Calculated properties

At the r²SCAN level, the lead hafnium oxide Pb$_6$HfO$_8$ in Fm-3m shows an average electron effective mass of 0.09 m_0.